1. monoclinic SnGe₂O₆ in C2: DFT (PBE) mean atomic volume 15.6 Å³ per atom
2. Ga2AlPAs2 in P3m1, (11-20) surface, 4.0 Å film: DFT (PBEsol) electron affinity 3.77 eV